First-principles data

At the HSE06 level, the (001) surface of KCN (space group Pmmn) (21.1 Å film) shows a surface energy of 0.30 J/m². According to PBEsol, the (10-11) surface plane of Rh2Co3 (space group R-3m) (4.5 Å slab) has a surface energy of 2.66 J/m². According to r2SCAN, the (1 1 0) surface plane of ordered In0.5Ga0.5As0.5Sb0.5 (space group P222_1) (17.3 Å slab) has a surface energy of 0.48 J/m². According to HSE06, Ga_In^{0} (next to 1 Ga, 2 Se and 1 Te) in a sheet of In2Ga4Te5Se (cell size N_atoms = 36) (remark: doubtful) has an electron affinity of 3.44 eV.